DFT results

Crystal & Symmetry & Functional & Result \\
\hline
ZnNi₃B₄O₁₀ & P1 & r2SCAN+U & thermal-conductivity-weighted median phonon mean free path Λ_50 at 300 K (Boltzmann transport, r2SCAN with Hubbard U) 25.0 nm; four-phonon contribution to the total scattering rate of heat-carrying phonons at 300 K (BTE, r2SCAN+U) 15.0 % \\
Tm₂CuO₄ & P2₁/c & r2SCAN+U & thermal-conductivity-weighted median phonon mean free path Λ_50 at 300 K (Boltzmann transport, r2SCAN with Hubbard U) 39.3 nm; four-phonon contribution to the total scattering rate of heat-carrying phonons at 300 K (BTE, r2SCAN+U) 5.3 % \\
BiMg₂MnO₆ & P1 & r2SCAN+U & thermal-conductivity-weighted median phonon mean free path Λ_50 at 300 K (Boltzmann transport, r2SCAN with Hubbard U) 70.8 nm; four-phonon contribution to the total scattering rate of heat-carrying phonons at 300 K (BTE, r2SCAN+U) 4.0 % \\
Li₃Ni₅O₁₀ & P1 & r2SCAN+U & thermal-conductivity-weighted median phonon mean free path Λ_50 at 300 K (Boltzmann transport, r2SCAN with Hubbard U) 27.0 nm; four-phonon contribution to the total scattering of heat-carrying phonons at 300 K (r2SCAN+U) 5.79 % \\
monoclinic wolframite-type copper tungstate & - & r2SCAN+U & thermal-conductivity-weighted median phonon mean free path Λ_50 at 300 K (Boltzmann transport, r2SCAN with Hubbard U) 27.9 nm; four-phonon contribution to the total scattering rate of heat-carrying phonons at 300 K (BTE, r2SCAN+U) 7.6 % \\
SrZnCo(PO₄)₂ & P1̄ & r2SCAN+U & thermal-conductivity-weighted median phonon mean free path Λ_50 at 300 K (Boltzmann transport, r2SCAN with Hubbard U) 26.7 nm; four-phonon contribution to the total scattering rate of heat-carrying phonons at 300 K (BTE, r2SCAN+U) 8.3 % \\
ZnNiO2 & R-3m & r2SCAN+U & thermal-conductivity-weighted median phonon mean free path Λ_50 at 300 K (Boltzmann transport, r2SCAN with Hubbard U) 33.6 nm; four-phonon contribution to the total scattering rate of heat-carrying phonons at 300 K (BTE, r2SCAN+U) 10.8 % \\
delafossite CuFeO2 & R-3m & r2SCAN+U & thermal-conductivity-weighted median phonon mean free path Λ_50 at 300 K (Boltzmann transport, r2SCAN with Hubbard U) 80.0 nm; four-phonon contribution to the total scattering rate of heat-carrying phonons at 300 K (BTE, r2SCAN+U) 20.0 %; r2SCAN+U isotope effect P = κ_pure/κ_nat − 1 on the lattice thermal conductivity at 300 K 1.39 % \\
CaV4O9 & P4/n & r2SCAN+U & thermal-conductivity-weighted median phonon mean free path Λ_50 at 300 K (Boltzmann transport, r2SCAN with Hubbard U) 45.6 nm; four-phonon contribution to the total scattering rate of heat-carrying phonons at 300 K (BTE, r2SCAN+U) 5.5 % \\
Cu5V2O10 & P21/c & r2SCAN+U & thermal-conductivity-weighted median phonon mean free path Λ_50 at 300 K (Boltzmann transport, r2SCAN with Hubbard U) 5.0 nm; four-phonon contribution to the total scattering rate of heat-carrying phonons at 300 K (BTE, r2SCAN+U) 24.1 %; proportion of r2SCAN+U κ_lat remaining with grain-boundary scattering in 50 nm grains at 300 K 88 % \\
NiGeO3 & R-3 & r2SCAN+U & thermal-conductivity-weighted median phonon mean free path Λ_50 at 300 K (Boltzmann transport, r2SCAN with Hubbard U) 76.3 nm; four-phonon contribution to the total scattering rate of heat-carrying phonons at 300 K (BTE, r2SCAN+U) 3.1 %; proportion of r2SCAN+U κ_lat remaining with grain-boundary scattering in 50 nm grains at 300 K 43.2 % \\
chromium oxyhydroxide & Pmn2₁ & r2SCAN+U & thermal-conductivity-weighted median phonon mean free path Λ_50 at 300 K (Boltzmann transport, r2SCAN with Hubbard U) 85.0 nm; four-phonon contribution to the total scattering rate of heat-carrying phonons at 300 K (BTE, r2SCAN+U) 4.2 %; proportion of r2SCAN+U κ_lat remaining with grain-boundary scattering in 50 nm grains at 300 K 37.8 % \\
manganese orthostannate & P4₃22 & r2SCAN+U & thermal-conductivity-weighted median phonon mean free path Λ_50 at 300 K (Boltzmann transport, r2SCAN with Hubbard U) 157.8 nm; four-phonon contribution to the total scattering of heat-carrying phonons at 300 K (r2SCAN+U) 4.08 % \\
NiSeO4 & Cmcm & r2SCAN+U & thermal-conductivity-weighted median phonon mean free path Λ_50 at 300 K (Boltzmann transport, r2SCAN with Hubbard U) 38.4 nm; four-phonon contribution to the total scattering rate of heat-carrying phonons at 300 K (BTE, r2SCAN+U) 4.2 %; r2SCAN+U isotope effect P = κ_pure/κ_nat − 1 on the lattice thermal conductivity at 300 K 1.6 % \\
BiCo₂BP₂O₁₀ & P2₁/m & r2SCAN+U & thermal-conductivity-weighted median phonon mean free path Λ_50 at 300 K (Boltzmann transport, r2SCAN with Hubbard U) 39.1 nm; four-phonon contribution to the total scattering rate of heat-carrying phonons at 300 K (BTE, r2SCAN+U) 6.1 % \\
Ag₂CrO₂ & P3̄m1 & r2SCAN+U & thermal-conductivity-weighted median phonon mean free path Λ_50 at 300 K (Boltzmann transport, r2SCAN with Hubbard U) 27.2 nm; four-phonon contribution to the total scattering rate of heat-carrying phonons at 300 K (BTE, r2SCAN+U) 10.9 % \\